Simulation summary

At the r²SCAN+rVV10 level, RaPb₃Cl₈ (Pm-3m) shows an electron DOS effective mass of 1.1 mₑ, a Nc at 300 K of 2.8e+19 cm^-3, a gap to the next-higher conduction band of 0.84 eV, a hole effective mass mp* of 1.5 mₑ, a valence band DOS mass of 3.2 mₑ and a VB effective density of states at 300 K of 1.4e+20 cm^-3.